an isolated pair of neutral Ti and Fe atoms, lowest electronic state found, classical scattering by the repulsive part of the potential, by centre-of-mass energy by scalar-relativistic PBE0 (remark: not checked against measurements) => σ_m at 100 eV 2.77 Å², σ_m at 300 eV 1.76 Å², σ_m at 1000 eV 0.987 Å², σ_m at 3000 eV 0.498 Å²
Si3Ge (P-4m2) doped with aluminum to 2.5×10²⁰ cm⁻³ (0.694% of the silicon sites), ordered alloy, periodic array of neutral dopants, site beside 2 Si and 2 Ge, at the undoped r2SCAN lattice, site symmetry mm2, no spin-orbit coupling by TASK on r²SCAN geometries (remark: the same calculation in HSE06 missed its lab check; another form is close in energy, and other methods may prefer it) => optical effective mass along c of the undoped host in the rigid-band approximation at the same hole concentration 0.284 m0, rigid-band in-plane (⊥ c) optical effective mass of the undoped host at the same hole density 0.287 m0
Rh (space group Fm-3m), dissolved Co by PBEsol on r²SCAN geometries (remark: the same calculation in r2SCAN missed its lab check on differences between solutes) => equilibrium E_a for diffusion via vacancies, from the ground-state site 3.92 eV
4H-SiC (P63mc) with Te on 0.781% of the Si sites (3.8×10²⁰ cm⁻³), periodic array of neutral dopants, site beside 4 C (hexagonal), at the undoped r2SCAN lattice, site symmetry 3m by r2SCAN meta-GGA (remark: not checked against measurements; another form is close in energy, and other methods may prefer it) => average first-shell distance around tellurium 2.135 Å, smallest interatomic separation between Te and its nearest neighbors (NN) 2.088 Å, longest bond distance from Te to its first coordination shell 2.276 Å, displacement Δr of Te relative to the host lattice site 0.37 Å, mean undoped-host bond length at the substitution site 1.888 Å, mean Δa/a_0 (free cell) 0.141 %
gas-phase ligand-exchange reaction RuF5 + SiH2Cl2 → RuHF4 + SiHCl2F by PBE0-D3(BJ)//ωB97X-D3(BJ) (remark: not checked against measurements) => 298 K reaction enthalpy -223.7 kJ/mol
B + Ba system (two neutral atoms in free space), lowest state found, referenced to the free atoms by scalar-relativistic PBE0 (remark: not checked against measurements) => interaction energy at a separation of 0.45 Å 816.7 eV, interaction energy at a separation of 0.5 Å 613.6 eV, interaction energy at a separation of 0.6 Å 357.2 eV, interaction energy at a separation of 0.7 Å 219.1 eV, interaction energy at a separation of 0.8 Å 141.7 eV, interaction energy at a separation of 0.9 Å 94.43 eV
polar orthorhombic (Pca21) HfO2 with La on 6.25% of the cation sites and Ta on 6.25% of the cation sites, cell and ions relaxed to zero stress, single Hf28La2Ta2O64 SQS cell by r²SCAN+rVV10 => effective coordination number around La 6.8, mean interatomic distance from La to its bonded neighbors 2.365 Å, effective coordination number around Hf 6.7, mean interatomic distance from Hf to its bonded neighbors 2.134 Å, effective coordination number around Ta 6.5, mean interatomic distance from Ta to its bonded neighbors 2.045 Å
reaction in which peroxyacetic acid oxidizes the Ge–Si bond of Ge(OSiH3)3-SiH3, a molecular model of SiGe underneath its native oxide, in water, stepwise oxidative pathway, 1 M etchant, 3 added explicit waters by PBE0-D3(BJ)/SMD//B3LYP-D4 (remark: this method missed its lab check; ωB97M-V's barriers for Ge and SiGe are far above those from measured etch rates) => Gibbs energy of activation at 25 °C taken as the largest increase from the reactants or any preceding minimum 44.6 kJ/mol, log10 k (Eyring, per bond, k in s⁻¹, 25 °C, 1 M etchant) 5.0
gaseous Ru(CO)2, name: dicarbonylruthenium by binary-encounter-Bethe (BEB) theory on Hartree-Fock orbitals with an ωB97M-V threshold (remark: not checked against measurements; Hartree-Fock's electronic state may differ from DFT's) => ⟨σ_ion v⟩ for Maxwellian electrons at kT_e = 2 eV 7e-16 m³/s, ⟨σ_ion v⟩ for Maxwellian electrons at kT_e = 3 eV 3.9e-15 m³/s, ⟨σ_ion v⟩ for Maxwellian electrons at kT_e = 5 eV 1.9e-14 m³/s, ⟨σ_ion v⟩ for Maxwellian electrons at kT_e = 10 eV 8.4e-14 m³/s
polar orthorhombic (Pca21) HfO2 with Sc on 18.8% of the cation sites and compensating vacancies on 4.69% of the O sites, cell and ions relaxed to zero stress, single Hf26Sc6O61 SQS cell by r²SCAN+rVV10 (remark: the polar phase is strongly distorted; a more distorted form of the stress-free polar phase is lower) => crystal density 9.275 g cm⁻³, effective frequency of the polar phonons 268 cm-1
ClF3 adsorbed on Ru(0001) precovered with 1 ML H in fcc hollows, molecular adsorption, coverage 0.99 nm⁻² by r²SCAN+rVV10 (remark: at best metastable, as a reacted form is lower in r2SCAN+rVV10) => minimum Cl-Ru distance between adsorbate Cl and surface Ru 3.09 Å, largest change in Cl-F bond length on adsorption 0.103 Å
methylated amorphous SiO2 with 2.8 Si-CH3/nm² and 1.4 OH/nm² (model of SiOCH), reaction Ru(dmbd)(CO)3 → Ru(dmbd)(CO)2* + CO (Ru(dmbd)(CO)3 = tricarbonyl(2,3-dimethylbutadiene)ruthenium) at a full inhibitor layer of (dimethylamino)trimethylsilane (bound by SiMe3(NMe2) + H* → SiC3H9* + C2H7N; 0.7 per nm²), 10 Pa gas pressure, 1.45 nm² cell by transition-state theory on HSE06-D3(BJ)//r²SCAN+rVV10 (remark: not checked against measurements; a product has no bond to the surface, and might desorb; from a constrained structure, not a true saddle; one patch of a glass that a learned potential made; the slab may have a lower form; with estimated vibrations) => log10 of net reaction events per site per second at 150 °C, disregarding competing reactions -17.5, log10 of net reaction events per site per second at 250 °C, disregarding competing reactions -14.5, log10 of net reaction events per site per second at 350 °C, disregarding competing reactions -12.4
amorphous InGaZnO_x (In/Ga/Zn molar ratio 1/3/6), Zn atom (bonded to 4 O; 3.94 Å from the defect) at interstitial H (charge +1; as a hydroxyl; nearest metals Zn at 2.4 Å, Zn at 2.5 Å, Zn at 2.5 Å, Zn at 2.6 Å and Ga at 2.8 Å) by LAK on r²SCAN geometries (remark: such values missed their lab check; a learned potential made the glass) => C_Q(⁶⁷Zn) 15.1 MHz
clean w-ZnO(10-10), reaction Zn* + 2 Hacac(g) → Zn vacancy holding 2 H + Zn(acac)2(g) at a top Zn atom (originally bonded to 3 O), lateral cell area of 1.34 nm² by HSE06-D3(BJ)//r²SCAN+rVV10 (remark: r2SCAN+rVV10 missed its lab check on which materials etch) => ΔE_rxn per atom removed (overall reaction) -0.82 eV
gas-phase reaction In(allyl)3 → In(allyl)2 + allyl by a collision-limit estimate on ωB97M-V//PBE0-D3(BJ) (remark: not checked against measurements) => log10 k_∞ (s⁻¹), upper bound, 200 °C -1.4, log10 k_∞ (s⁻¹), upper bound, 300 °C 2.3, log10 k_∞ (s⁻¹), upper bound, 400 °C 4.9
the gas-phase dissociative ionization e⁻ + Te(SH)2 → Te(SH) + SH⁺ + 2 e⁻ by ωB97M-V//ωB97X-D3(BJ) (remark: not checked against measurements) => thermochemical onset at 0 K 12.54 eV
a regular In-O bond near the interface of amorphous Al2O3 on amorphous InGaZn4O7, 2.0 Å into the amorphous InGaZn4O7 from interface 2, total charge 0, reaction: among the atoms of In-O + HF, a step that breaks In-O, Zn-F, Zn-O, Zn-O, O-H and Al-O and forms In-F, Zn-O, Zn-O, Zn-F, O-Al, Al-O and O-H by RPBE (remark: one path at one site in one model; not checked against measurements) => formation energy of the initial state from the neutral site and gas-phase HF 0.96 eV, energy of the reaction-path end point relative to the neutral site and HF at infinite separation 0.62 eV
gaseous V(OMe)2, name: dimethoxovanadium by ωB97M-V//ωB97X-D3(BJ) => V 3d component of the MO emptied upon vertical ionization 54 %, V 4s component of the MO emptied upon vertical ionization 42 %, root-mean-square orbital radius r_rms of the electron removed by vertical ionization 1.4 Å
N2 + chlorinated monoclinic HfO2(-111) system with 2.3 terminal and 6.9 bridging Cl per nm², molecular adsorption, coverage 0.76 nm⁻² by RPBE-D3//r²SCAN+rVV10 (remark: not checked against measurements) => adsorption energy E_ads (negative = exothermic) -0.13 eV
amorphous In-Ga-Zn oxide (In:Ga:Zn = 1:1:2), Ga atom (bonded to 4 O at 1.80 to 1.89 Å), defect-free, quenched sample 5 by r2SCAN meta-GGA (remark: such values missed their lab check; a learned potential made the glass; the sign means little, as η is near 1) => nuclear quadrupole coupling constant C_Q of ⁷¹Ga -14.9 MHz, η (EFG) 0.91
HfF4 (100) surface, reaction HfI2* + F* + HI(g) → HfI3* + HF(g) at a top Hf atom (originally bonded to 6 F), lateral cell area of 1.52 nm² by HSE06-D3(BJ)//r²SCAN+rVV10 (remark: not checked against measurements; a state may be metastable) => reaction energy ΔE for taking up the ligand 0.73 eV
gas-phase ion-pair formation e⁻ + RuCpMe → RuMe⁺ + Cp⁻ + e⁻ by PBE0-D3(BJ)//ωB97X-D3(BJ) (remark: not checked against measurements; a ground state's spin is unsure) => thermochemical onset at 0 K 9.46 eV
gas-phase dissociative ionization e⁻ + GaH2(OMe) → GaH2⁺ + OCH3 + 2 e⁻ by PBE0-D3(BJ)//ωB97X-D3(BJ) (remark: not checked against measurements) => thermochemical onset at 0 K 10.84 eV
a-InGaZnO4 with an OH site density of 6.9 sites/nm², reaction O-H* + HfCl4 → O-HfCl3* + HCl at a full inhibitor layer of aniline (bound by aniline + OH* → C6H6N* + H2O; 4.3 per nm²), lateral cell area: 1.16 nm² by r²SCAN+rVV10 (remark: not checked against measurements; one patch of a glass that a learned potential made; the slab has a lower form) => reaction energy including product desorption, relative to the separated reactants 0.16 eV